Calculated properties

Crystal	Case	Functional	Remark	⁷¹Ga QCC (C_Q) [MHz]
low-density amorphous InGaZnO<sub>4</sub> (4.75 g/cm³)	Ga atom (bonded to 5 O at 1.82 to 2.08 Å), quenched sample no. 4, free of defects	LAK on r2SCAN geometries	such values missed their lab check; a learned potential made the glass	-18.7
amorphous Ga-Zn oxide (Ga:Zn = 1:1)	Ga atom (bonded to 4 O; 3.87 Å from the defect) at an O vacancy (charge 0; the missing O was bonded to 2 Ga and 1 Zn; nearest metals Zn at 1.6 Å, Ga at 1.6 Å, Ga at 2.7 Å, Zn at 3.7 Å and Ga at 3.7 Å)	LAK on r2SCAN geometries	such values missed their lab check; a learned potential made the glass	-15.7